Relaxed structures from a DFT study of In on Hf's site near the interface of amorphous HfO2 on amorphous InGaZn4O7

They can include metastable forms and reference structures, such as a clean host or a free molecule. Learned potentials proposed many of the starting structures, and made any amorphous part.

A periodic cell (Ga11Hf39In12O157Zn44, net moment 1 μB), relaxed in r2SCAN:
263
Lattice="11 0 0 0 11 0 0 0 26.5684" pbc="T T T"
O 4.401 8.696 0.25
O 10.921 7.099 0.544
O 2.856 6.489 0.826
In 1.458 2.497 0.886
O 6.828 8.979 0.891
O 9.742 9.494 0.854
Zn 7.35 7.111 1.119
Zn 0.19 10.766 1.074
O 6.169 5.571 1.327
O 5.181 0.005 1.513
Zn 5.92 1.811 1.453
O 1.231 4.45 1.509
Zn 2.843 8.372 1.486
O 1.864 9.979 1.599
In 8.023 10.523 1.581
O 10.857 1.556 2.042
Zn 4.414 6.034 1.987
Zn 3.351 0.067 2.192
Zn 10.184 7.925 2.179
O 7.812 1.449 2.312
Zn 5.554 9.134 2.446
O 2.637 1.865 2.505
O 5.402 3.26 2.591
O 8.899 4.133 2.68
Zn 6.923 4.391 2.707
Ga 9.307 2.372 2.785
O 8.438 7.258 2.782
O 4.288 7.808 2.93
Zn 1.505 5.197 3.222
O 7.063 9.958 3.559
Zn 0.994 1.848 3.736
O 3.468 5.423 3.658
O 0.127 6.519 3.654
In 3.746 3.222 3.763
O 10.267 9.183 3.906
O 4.007 10.599 4.036
In 9.062 5.715 4.124
Zn 5.814 0.226 4.38
Zn 8.214 8.684 4.431
O 9.964 1.889 4.523
O 1.728 3.53 4.462
O 7.105 4.893 4.634
Ga 3.658 7.067 4.614
O 2.208 8.355 4.594
Zn 10.149 10.947 4.716
Ga 0.416 7.968 4.768
O 5.053 2.061 5.035
O 1.276 0.302 5.102
Ga 2.748 10.039 5.176
Zn 6.38 3.37 5.474
O 8.287 7.211 5.669
O 5.052 7.372 5.774
Zn 1.055 4.696 5.927
O 10.057 4.97 5.869
Zn 9.571 3.078 6.112
Zn 6.546 6.149 6.108
O 8.911 10.415 6.11
O 2.368 6.097 6.304
O 6.028 10.85 6.386
Ga 1.193 1.361 6.648
O 0.094 7.952 6.574
O 7.78 2.435 6.742
Zn 4.686 1.304 6.765
Zn 5.379 8.999 6.756
Ga 7.703 0.518 6.941
O 0.461 3 6.937
O 5.358 4.5 6.88
O 3.313 9.513 6.892
In 9.477 6.588 7.325
O 2.864 1.15 7.407
Zn 10.204 9.577 7.366
Zn 3.726 5.314 7.474
Zn 1.994 7.663 7.557
O 0.126 0.298 7.718
O 7.634 5.542 7.969
In 6.596 3.659 8.412
O 6.365 8.36 8.361
O 5.248 2.021 8.501
Ga 2.674 10.469 8.466
Zn 0.654 3.897 8.722
O 10.69 5.579 8.736
O 7.72 0.283 8.754
O 9.417 8.4 8.754
O 1.484 9.086 8.847
O 2.615 4.153 8.886
O 3.514 6.908 8.853
Zn 3.332 2.367 9.2
Ga 0.248 0.936 9.449
Zn 4.643 8.372 9.456
Zn 5.758 0.553 9.626
In 6.737 6.471 9.605
O 4.208 10.264 9.595
O 2.051 0.783 9.837
O 10.679 2.608 9.813
In 7.723 9.354 9.8
O 5.356 4.899 10.027
In 10.962 8.95 10.311
Zn 8.28 1.366 10.423
O 7.38 3.13 10.403
In 3.299 5.514 10.441
O 10.116 10.885 10.392
Ga 10.281 5.926 10.467
O 8.43 6.132 10.88
O 6.053 7.999 10.867
O 4.084 2.104 11.035
O 0.543 7.114 11.079
O 6.915 10.992 11.097
Zn 5.583 3.361 11.353
O 8.942 8.871 11.502
In 3.33 10.99 11.522
Zn 8.412 4.281 11.639
O 10.412 4.562 11.726
Zn 10.768 2.64 11.77
O 1.587 9.795 11.921
O 2.283 4.596 12.064
O 3.711 6.883 12.104
Zn 2.07 7.956 12.173
Zn 9.411 10.634 12.243
O 9.084 1.608 12.292
Zn 2.746 2.673 12.384
Zn 8.291 7.394 12.548
Ga 5.165 7.949 12.577
O 4.706 9.739 12.584
Zn 6.375 10.778 12.939
O 1.02 1.827 12.959
Zn 0.571 5.452 13.061
O 5.143 4.011 13.154
O 6.54 7.022 13.424
O 3.706 0.941 13.451
O 8.174 4.11 13.563
Zn 3.49 5.133 13.585
Zn 1.045 10.866 13.678
O 6.538 1.613 13.777
O 1.383 7.122 13.776
Ga 8.267 2.277 13.86
O 9.538 6.672 13.884
O 10.204 9.977 13.874
Zn 6.471 5.082 13.985
Zn 10.741 8.128 14.319
O 7.155 9.582 14.277
O 2.95 3.212 14.387
O 10.93 4.275 14.627
Zn 4.071 10.262 14.595
Hf 4.801 2.235 14.665
O 4.508 8.211 14.722
O 2.176 9.722 14.874
Hf 1.132 2.695 14.969
O 9.309 1.528 15.178
Hf 9.277 5.26 15.336
O 3.112 5.756 15.406
Hf 2.571 7.711 15.419
Hf 8.732 10.326 15.363
Hf 6.496 7.841 15.53
O 0.976 0.858 15.587
O 7.258 5.894 15.615
O 4.754 0.691 16.013
O 5.114 3.77 16.017
O 8.454 8.35 16.118
O 8.193 3.76 16.228
O 0.636 7.946 16.153
O 7.521 0.463 16.531
O 10.237 10.003 16.616
O 1.827 3.308 16.798
Hf 1.299 10.279 16.852
O 5.365 6.566 17.013
O 5.851 9.101 17.006
Hf 3.386 4.623 17.083
O 9.811 6.026 17.121
Hf 8.722 2.063 17.214
O 2.886 8.78 17.186
Hf 6.593 4.712 17.37
Hf 10.087 8.035 17.456
Hf 5.834 0.061 17.656
O 10.245 3.51 18.05
O 1.934 0.695 18.075
Hf 4.44 7.917 18.188
O 10.143 1.029 18.293
O 7.229 2.852 18.321
O 2.946 6.204 18.264
Hf 0.901 2.303 18.505
O 4.873 4.252 18.482
O 0.312 9.4 18.641
O 7.679 5.804 18.745
O 8.745 8.658 18.919
O 7.489 0.275 18.995
O 4.723 9.872 18.977
O 5.082 1.484 19.208
O 2.298 3.777 19.217
Hf 9.562 5.099 19.174
O 0.285 6.851 19.316
Hf 9.357 10.597 19.553
O 5.649 7.414 19.8
Hf 4.175 3.23 20.083
Hf 1.841 5.649 20.065
Hf 7.194 1.974 20.301
Hf 7.662 7.664 20.289
Hf 1.069 8.741 20.346
O 8.641 3.624 20.358
O 0.614 1.992 20.518
O 2.786 7.576 20.508
O 2.389 10.287 20.538
Hf 4.347 10.977 20.553
O 10.947 4.666 20.724
O 8.97 1.099 20.843
O 9.003 6.398 20.927
O 5.889 3.395 21.113
O 3.574 5.024 21.109
O 10.868 10.315 21.058
O 3.298 1.664 21.175
O 8.316 9.489 21.291
O 6.158 0.508 21.428
Hf 9.985 2.721 21.568
Hf 4.681 7.421 21.607
Hf 1.557 0.676 21.809
O 4.705 9.448 21.904
O 10.992 7.97 22.068
O 6.687 7.908 22.165
O 1.437 5.915 22.316
Hf 10.251 5.895 22.456
O 5.534 5.796 22.619
O 7.887 2.548 22.656
Hf 6.599 10.019 22.712
Hf 9.851 9.84 22.84
O 10.849 1.193 22.931
Hf 6.577 4.065 22.969
O 1.709 9.746 23.012
O 1.843 3.458 23.056
O 10.372 3.939 23.196
Hf 3.298 4.991 23.16
O 3.512 7.207 23.263
O 8.227 5.476 23.383
Hf 1.529 7.706 23.514
O 8.283 10.893 23.544
O 4.631 3.48 23.64
O 2.304 1.139 23.745
O 8.831 8.255 23.773
Hf 7.088 7.076 24.143
O 5.74 0.623 24.229
Hf 0.546 2.472 24.52
O 10.937 6.704 24.467
O 6.115 8.92 24.506
Hf 7.752 1.497 24.669
O 10.787 9.653 24.689
Hf 4.066 1.917 24.886
Zn 9.156 4.13 24.907
O 2.459 5.684 24.887
O 7.204 3.571 24.969
Hf 1.845 10.448 24.971
O 9.557 2.091 25.097
O 5.629 6.058 25.215
O 2.116 8.452 25.311
In 3.918 7.172 25.571
Hf 9.853 8.097 25.643
O 3.658 0.034 25.698
O 2.401 2.886 25.654
O 10.988 4.104 25.747
O 8.195 6.987 25.908
O 0.806 0.862 26.046
Hf 5.561 10.183 26.072
O 7.305 0.392 26.319
Zn 5.918 4.415 26.28
O 5.14 2.614 26.389
Hf 1.109 5.642 26.447

A periodic cell (Ga11Hf39In12O157Zn44, charge +1), relaxed in HSE06:
263
Lattice="11 0 0 0 11 0 0 0 26.5684" pbc="T T T"
O 4.779 8.611 0.264
O 10.961 7.202 0.595
O 2.9 6.543 0.716
O 6.139 8.619 0.79
In 1.407 2.552 0.856
O 9.54 9.539 0.952
Zn 0.057 10.807 0.999
Zn 7.305 6.919 1.109
O 6.076 5.46 1.35
O 1.859 9.98 1.324
Zn 5.817 1.856 1.458
O 1.254 4.507 1.463
Zn 2.679 8.301 1.512
O 5.285 10.97 1.46
In 7.823 10.572 1.612
Zn 3.346 0.101 1.968
O 10.808 1.584 2.024
Zn 4.343 6.005 1.998
Zn 10.086 7.942 2.203
O 7.746 1.496 2.313
O 2.604 1.847 2.443
O 5.356 3.201 2.701
O 8.856 4.141 2.703
O 8.338 7.255 2.749
Zn 5.318 9.207 2.748
Ga 9.265 2.381 2.785
Zn 6.869 4.341 2.752
O 4.101 7.779 2.903
Zn 1.408 5.183 3.209
O 7.003 9.934 3.497
O 3.39 5.397 3.65
Zn 0.954 1.823 3.692
O 0.056 6.521 3.67
In 3.656 3.207 3.767
O 10.227 9.179 3.926
O 4.008 10.532 3.892
In 8.986 5.727 4.135
Zn 5.756 0.326 4.382
O 1.651 3.517 4.417
O 9.922 1.875 4.512
Zn 8.206 8.735 4.49
O 2.143 8.37 4.609
O 7.059 4.877 4.655
Ga 3.539 7.007 4.666
Zn 10.137 10.953 4.739
Ga 0.362 7.957 4.789
O 1.296 0.324 5.076
O 4.938 2.07 5.079
Ga 2.753 10.049 5.119
Zn 6.302 3.368 5.514
O 8.247 7.206 5.662
O 5.021 7.401 5.684
Zn 1.002 4.685 5.907
O 10.006 4.971 5.859
Zn 9.534 3.074 6.104
Zn 6.484 6.153 6.101
O 8.861 10.381 6.083
O 2.358 6.09 6.263
O 6.019 10.854 6.325
Ga 1.174 1.365 6.64
O 0.045 7.917 6.585
O 7.742 2.418 6.727
Zn 4.657 1.269 6.808
Zn 5.342 8.988 6.762
O 3.349 9.61 6.835
Ga 7.676 0.509 6.937
O 0.442 3.005 6.921
O 5.329 4.52 6.908
In 9.427 6.568 7.331
O 2.824 1.172 7.424
Zn 10.171 9.569 7.375
Zn 3.679 5.295 7.518
Zn 1.907 7.602 7.604
O 0.069 0.317 7.68
O 7.608 5.534 7.987
In 6.561 3.666 8.435
O 6.324 8.343 8.355
O 5.237 2.019 8.51
Ga 2.667 10.47 8.455
O 7.688 0.255 8.739
Zn 0.626 3.891 8.725
O 10.681 5.588 8.722
O 9.378 8.391 8.746
O 1.439 9.111 8.789
O 2.594 4.157 8.911
O 3.455 6.901 8.853
Zn 3.304 2.359 9.217
Ga 0.239 0.919 9.427
Zn 4.626 8.347 9.479
Zn 5.735 0.542 9.639
In 6.742 6.461 9.627
O 4.184 10.247 9.591
O 2.034 0.762 9.827
O 10.686 2.587 9.812
In 7.698 9.345 9.803
O 5.346 4.905 10.029
In 10.938 8.948 10.288
Zn 8.263 1.358 10.428
O 7.366 3.127 10.399
O 10.11 10.871 10.368
In 3.299 5.515 10.465
Ga 10.284 5.929 10.462
O 8.438 6.116 10.877
O 6.073 7.998 10.858
O 4.075 2.084 11.034
O 0.537 7.135 11.04
O 6.915 10.986 11.09
Zn 5.569 3.351 11.364
O 8.941 8.865 11.482
In 3.328 10.979 11.532
Zn 8.438 4.265 11.633
O 10.44 4.559 11.704
Zn 10.779 2.625 11.771
O 1.591 9.812 11.921
O 3.714 6.947 12.025
O 2.32 4.602 12.093
Zn 2.054 7.965 12.164
Zn 9.427 10.618 12.237
O 9.092 1.599 12.288
Zn 2.763 2.665 12.411
Zn 8.312 7.39 12.55
Ga 5.169 7.954 12.579
O 4.721 9.745 12.578
Zn 6.381 10.784 12.944
O 1.032 1.835 12.976
Zn 0.563 5.446 13.08
O 5.157 4.01 13.169
O 6.551 7.028 13.416
O 3.74 0.943 13.451
O 8.195 4.098 13.558
Zn 3.492 5.082 13.643
Zn 1.049 10.862 13.697
O 6.559 1.614 13.784
O 1.403 7.118 13.77
Ga 8.286 2.269 13.862
O 9.567 6.657 13.876
O 10.21 9.972 13.876
Zn 6.505 5.085 13.973
Zn 10.757 8.121 14.334
O 7.181 9.591 14.284
O 2.969 3.191 14.417
O 10.944 4.264 14.639
Zn 4.081 10.262 14.604
Hf 4.827 2.227 14.681
O 4.527 8.2 14.709
O 2.194 9.721 14.886
Hf 1.144 2.683 14.987
O 9.322 1.53 15.185
Hf 9.294 5.258 15.347
O 3.121 5.752 15.441
Hf 2.589 7.708 15.414
Hf 8.756 10.323 15.379
Hf 6.521 7.846 15.524
O 0.991 0.852 15.605
O 7.283 5.894 15.61
O 4.785 0.688 16.02
O 5.133 3.768 16.038
O 8.487 8.342 16.107
O 8.216 3.766 16.243
O 0.66 7.941 16.154
O 7.551 0.465 16.547
O 10.265 9.991 16.626
O 1.843 3.297 16.811
Hf 1.324 10.267 16.865
O 5.408 6.57 17.014
O 5.881 9.102 17.005
Hf 3.406 4.605 17.111
O 9.837 6.021 17.131
Hf 8.752 2.064 17.225
O 2.914 8.761 17.18
Hf 6.614 4.718 17.371
Hf 10.113 8.031 17.46
Hf 5.864 0.064 17.666
O 1.962 0.676 18.091
O 10.274 3.498 18.063
Hf 4.482 7.924 18.181
O 10.175 1.025 18.297
O 7.27 2.867 18.333
O 2.985 6.201 18.284
Hf 0.933 2.285 18.514
O 4.908 4.255 18.497
O 0.348 9.38 18.653
O 7.713 5.829 18.761
O 8.769 8.657 18.909
O 7.521 0.282 19.004
O 4.742 9.876 18.97
O 5.119 1.479 19.22
O 2.35 3.776 19.206
Hf 9.592 5.079 19.183
O 0.322 6.844 19.34
Hf 9.386 10.596 19.574
O 5.663 7.403 19.8
Hf 1.89 5.669 20.044
Hf 4.21 3.216 20.09
Hf 7.69 7.613 20.232
Hf 7.23 1.982 20.3
O 8.668 3.627 20.383
Hf 1.093 8.744 20.373
O 0.663 1.982 20.526
O 2.803 7.562 20.543
O 2.434 10.271 20.646
Hf 4.389 10.954 20.572
O 10.976 4.65 20.721
O 9.005 1.12 20.839
O 9.03 6.373 20.929
O 5.914 3.384 21.136
O 10.91 10.33 21.058
O 3.361 1.648 21.191
O 3.596 4.997 21.162
O 8.409 9.491 21.282
O 6.204 0.5 21.424
Hf 10.04 2.727 21.559
Hf 4.727 7.368 21.636
Hf 1.609 0.71 21.854
O 4.791 9.413 21.881
O 6.776 7.928 22.112
O 0.001 7.974 22.098
O 1.409 5.957 22.3
Hf 10.27 5.885 22.437
O 5.783 5.874 22.623
Hf 6.745 9.97 22.593
O 7.897 2.533 22.688
Hf 10.001 9.847 22.885
O 10.879 1.171 22.956
O 1.809 3.281 23.002
Hf 6.56 4.073 22.984
Hf 2.995 4.755 23.124
O 1.519 9.736 23.088
O 10.342 3.941 23.188
O 3.555 7.18 23.263
O 8.319 5.502 23.48
Hf 1.585 7.687 23.527
O 8.348 10.878 23.524
O 4.641 3.546 23.668
O 2.398 0.98 23.811
O 8.895 8.276 23.802
Hf 7.139 7.088 24.084
O 5.739 0.73 24.282
O 6.161 8.984 24.433
Hf 0.564 2.518 24.483
Hf 7.822 1.513 24.581
O 0.004 6.766 24.558
O 2.41 5.69 24.847
Hf 4.021 1.971 24.852
Zn 9.151 4.15 24.885
O 10.796 9.713 24.872
O 7.194 3.547 24.968
O 9.57 2.121 25.113
Hf 1.848 10.454 25.062
O 5.728 6.094 25.244
O 2.364 8.486 25.289
In 3.974 7.082 25.464
O 2.38 2.936 25.626
O 10.979 4.145 25.743
Hf 9.842 8.132 25.678
O 3.688 0.078 25.809
Hf 5.596 10.343 25.868
O 8.158 7.103 25.965
O 0.813 0.928 26.078
Zn 5.901 4.386 26.233
O 7.37 0.256 26.263
O 5.07 2.626 26.415
Hf 1.072 5.697 26.395

A periodic cell (Ga11Hf39In12O157Zn44, net moment 1 μB), relaxed in HSE06:
263
Lattice="11 0 0 0 11 0 0 0 26.5684" pbc="T T T"
O 4.475 8.694 0.182
O 10.954 7.16 0.573
O 2.896 6.497 0.723
In 1.419 2.536 0.853
O 6.591 8.894 0.865
O 9.628 9.512 0.91
Zn 0.104 10.796 1.018
Zn 7.311 7.062 1.096
O 6.127 5.536 1.332
Zn 5.866 1.845 1.448
Zn 2.752 8.326 1.42
O 1.857 9.981 1.406
O 5.193 0.014 1.478
O 1.248 4.487 1.477
In 7.878 10.495 1.574
O 10.823 1.577 2.022
Zn 4.368 6.004 1.969
Zn 3.318 0.094 2.078
Zn 10.136 7.925 2.194
O 7.766 1.432 2.297
O 2.595 1.869 2.468
Zn 5.421 9.205 2.535
O 5.355 3.251 2.632
O 8.857 4.112 2.702
Zn 6.879 4.381 2.724
Ga 9.261 2.349 2.769
O 8.393 7.24 2.776
O 4.184 7.807 2.862
Zn 1.45 5.183 3.216
O 7.018 9.938 3.537
Zn 0.954 1.843 3.71
O 3.422 5.428 3.653
O 0.083 6.503 3.68
In 3.687 3.212 3.756
O 10.247 9.163 3.927
O 3.989 10.546 3.945
In 9.015 5.697 4.132
Zn 5.766 0.25 4.386
O 1.687 3.526 4.44
Zn 8.188 8.655 4.409
O 9.93 1.867 4.503
O 7.065 4.877 4.644
Ga 3.629 7.081 4.57
O 2.173 8.35 4.622
Zn 10.123 10.935 4.725
Ga 0.384 7.943 4.793
O 1.282 0.314 5.091
O 4.976 2.066 5.051
Ga 2.743 10.044 5.148
Zn 6.323 3.365 5.504
O 8.252 7.191 5.668
O 5.03 7.397 5.705
Zn 1.004 4.669 5.929
O 10.005 4.951 5.868
Zn 9.539 3.053 6.1
Zn 6.497 6.146 6.097
O 8.888 10.422 6.119
O 2.306 6.055 6.353
O 6.016 10.856 6.36
O 0.04 7.922 6.586
Ga 1.178 1.345 6.653
O 7.745 2.424 6.743
Zn 4.658 1.285 6.786
Zn 5.347 8.993 6.77
O 0.429 2.976 6.934
O 5.34 4.515 6.907
O 3.343 9.593 6.86
Ga 7.675 0.515 6.951
In 9.434 6.561 7.328
O 2.836 1.167 7.429
Zn 10.161 9.563 7.371
Zn 3.681 5.284 7.508
Zn 1.905 7.571 7.62
O 0.126 0.272 7.719
O 7.615 5.53 8
In 6.569 3.661 8.434
O 6.332 8.344 8.369
O 5.243 2.016 8.507
Ga 2.664 10.453 8.464
Zn 0.633 3.884 8.728
O 10.675 5.577 8.732
O 7.695 0.256 8.756
O 9.383 8.386 8.758
O 1.473 9.066 8.83
O 2.598 4.137 8.925
O 3.486 6.884 8.882
Zn 3.315 2.345 9.217
Ga 0.252 0.911 9.45
Zn 4.627 8.347 9.485
Zn 5.739 0.534 9.63
In 6.736 6.457 9.63
O 4.191 10.245 9.6
O 2.047 0.749 9.841
O 10.692 2.579 9.819
In 7.699 9.339 9.811
O 5.355 4.891 10.041
In 10.941 8.936 10.291
Zn 8.258 1.351 10.44
O 7.37 3.12 10.405
O 10.123 10.862 10.39
In 3.309 5.497 10.47
Ga 10.274 5.921 10.467
O 8.429 6.113 10.886
O 6.061 7.984 10.871
O 4.08 2.078 11.042
O 0.52 7.125 11.066
O 6.908 10.979 11.098
Zn 5.574 3.34 11.37
O 8.932 8.86 11.491
In 3.332 10.971 11.537
Zn 8.427 4.263 11.641
O 10.427 4.552 11.712
Zn 10.77 2.622 11.777
O 1.599 9.798 11.932
O 2.305 4.594 12.087
O 3.713 6.908 12.074
Zn 2.055 7.949 12.174
Zn 9.423 10.61 12.246
O 9.085 1.593 12.298
Zn 2.758 2.662 12.406
Zn 8.306 7.385 12.559
Ga 5.165 7.944 12.592
O 4.717 9.734 12.586
O 1.029 1.827 12.971
Zn 6.375 10.779 12.95
Zn 0.552 5.447 13.082
O 5.152 4.008 13.17
O 6.548 7.024 13.431
O 3.735 0.935 13.455
O 8.184 4.094 13.564
Zn 3.488 5.101 13.624
Zn 1.05 10.853 13.697
O 6.55 1.613 13.787
O 1.397 7.115 13.783
Ga 8.278 2.267 13.871
O 9.562 6.653 13.886
O 10.207 9.966 13.883
Zn 6.494 5.08 13.988
Zn 10.753 8.116 14.348
O 7.18 9.59 14.289
O 2.961 3.19 14.407
O 10.933 4.259 14.637
Zn 4.076 10.259 14.613
Hf 4.816 2.231 14.681
O 4.524 8.202 14.722
O 2.189 9.713 14.891
Hf 1.137 2.68 14.981
O 9.318 1.527 15.192
Hf 9.287 5.254 15.355
O 3.117 5.749 15.434
Hf 2.586 7.705 15.43
Hf 8.753 10.32 15.387
Hf 6.517 7.846 15.538
O 0.99 0.847 15.594
O 7.278 5.894 15.619
O 4.776 0.691 16.022
O 5.12 3.768 16.036
O 8.483 8.344 16.118
O 8.203 3.76 16.24
O 0.658 7.933 16.167
O 7.542 0.464 16.545
O 10.267 9.986 16.625
O 1.83 3.301 16.801
Hf 1.322 10.272 16.87
O 5.399 6.579 17.018
O 5.877 9.107 17.011
Hf 3.393 4.61 17.109
O 9.831 6.023 17.132
Hf 8.736 2.065 17.236
O 2.913 8.774 17.188
Hf 6.607 4.721 17.38
Hf 10.116 8.031 17.477
Hf 5.856 0.072 17.67
O 1.954 0.694 18.08
O 10.258 3.503 18.06
Hf 4.476 7.928 18.193
O 10.168 1.027 18.292
O 7.256 2.876 18.339
O 2.973 6.212 18.272
Hf 0.919 2.298 18.512
O 4.894 4.263 18.492
O 0.346 9.392 18.656
O 7.699 5.822 18.75
O 8.764 8.671 18.916
O 7.518 0.304 19.001
O 4.741 9.883 18.972
O 5.103 1.488 19.211
O 2.336 3.791 19.193
Hf 9.573 5.091 19.186
O 0.308 6.859 19.325
Hf 9.377 10.607 19.577
O 5.664 7.425 19.811
Hf 1.872 5.678 20.047
Hf 4.198 3.228 20.088
Hf 7.221 1.994 20.319
Hf 7.683 7.663 20.271
O 8.663 3.637 20.381
Hf 1.091 8.759 20.377
O 0.652 1.994 20.518
O 2.802 7.575 20.526
O 2.419 10.295 20.602
Hf 4.376 10.97 20.566
O 10.966 4.663 20.714
O 9.001 1.13 20.84
O 9.017 6.396 20.922
O 5.902 3.407 21.119
O 10.899 10.34 21.057
O 3.347 1.662 21.184
O 3.578 5.001 21.151
O 8.382 9.512 21.285
O 6.185 0.515 21.421
Hf 10.034 2.74 21.563
Hf 4.713 7.392 21.645
Hf 1.598 0.714 21.845
O 4.753 9.442 21.894
O 6.745 7.971 22.136
O 10.986 7.992 22.089
O 1.404 5.971 22.281
Hf 10.254 5.899 22.445
O 5.762 5.888 22.602
O 7.87 2.545 22.662
Hf 6.677 10.016 22.66
O 10.869 1.178 22.941
Hf 9.947 9.858 22.868
O 1.786 3.304 22.992
Hf 6.556 4.09 22.975
O 1.601 9.733 23.047
Hf 2.99 4.756 23.121
O 10.328 3.955 23.184
O 3.538 7.206 23.268
O 8.298 5.507 23.443
Hf 1.561 7.699 23.517
O 8.328 10.896 23.533
O 4.636 3.535 23.647
O 2.37 1.012 23.793
O 8.872 8.286 23.792
Hf 7.128 7.093 24.092
O 5.75 0.671 24.242
Hf 0.573 2.505 24.479
O 10.973 6.739 24.515
O 6.146 8.965 24.467
Hf 7.797 1.524 24.61
Hf 4.048 1.948 24.847
O 2.404 5.681 24.838
O 10.803 9.687 24.794
Zn 9.159 4.154 24.882
O 7.205 3.571 24.958
Hf 1.854 10.452 25.023
O 9.571 2.119 25.087
O 5.705 6.092 25.228
O 2.252 8.459 25.308
In 3.951 7.089 25.453
O 2.401 2.915 25.629
O 3.691 0.058 25.745
O 10.993 4.12 25.743
Hf 9.849 8.115 25.658
O 8.194 7.034 25.927
Hf 5.598 10.293 25.951
O 0.818 0.905 26.06
Zn 5.923 4.409 26.245
O 7.34 0.353 26.279
O 5.114 2.624 26.383
Hf 1.084 5.673 26.407
